PtSc4Se2S [P2/m] | DFT (r2SCAN) | ρλ along the worst axis: 25.2 ×10⁻¹⁶ Ω m²
CaCuSn2 [Cmcm] | DFT (r2SCAN) | ρλ along the worst axis: 22.1 ×10⁻¹⁶ Ω m²
Nb5Co [Cmmm] | DFT (r2SCAN) | ρλ along the worst axis: 9.56 ×10⁻¹⁶ Ω m² | spin polarization of the current: -17 %
ScMnPt2 [Pmmm] | DFT (r2SCAN) | ρλ along the worst axis: 36.0 ×10⁻¹⁶ Ω m²
CoMnS4 [P21/c] | DFT (r2SCAN) | ρλ along the worst axis: 72.2 ×10⁻¹⁶ Ω m² | spin polarization of the current: -18 %
La2Pd4InGe3 [P-4m2] | DFT (r2SCAN) | ρλ along the worst axis: 24.1 ×10⁻¹⁶ Ω m²
Ca2AgAtO6 [R3] | DFT (r2SCAN) | ρλ along the worst axis: 594 ×10⁻¹⁶ Ω m²
HfZrCoCu [Amm2] | DFT (r2SCAN) | ρλ along the worst axis: 24.1 ×10⁻¹⁶ Ω m²
LuTaB4 [Immm] | DFT (r2SCAN) | ρλ along the worst axis: 22.2 ×10⁻¹⁶ Ω m²
Ca2Au5Si [I4mm] | DFT (r2SCAN) | ρλ along the worst axis: 44.6 ×10⁻¹⁶ Ω m²
Hf5Mn4Co [P4/mmm] | DFT (r2SCAN) | ρλ along the worst axis: 33.8 ×10⁻¹⁶ Ω m² | spin polarization of the current: -5 %
Hf4ON [I41md] | DFT (r2SCAN) | ρλ along the worst axis: 27.2 ×10⁻¹⁶ Ω m²
Rh2Zn2Ga [P4/mbm] | DFT (r2SCAN) | ρλ along the worst axis: 37.7 ×10⁻¹⁶ Ω m²
Li3Mn3RhS8 [R-3m] | DFT (r2SCAN) | ρλ along the worst axis: 67.1 ×10⁻¹⁶ Ω m² | spin polarization of the current: 40 %
Ca4Ni2Zn3 [C2/m] | DFT (r2SCAN) | ρλ along the worst axis: 27.0 ×10⁻¹⁶ Ω m²
Mg3In13 [Amm2] | DFT (r2SCAN) | ρλ along the worst axis: 13.3 ×10⁻¹⁶ Ω m²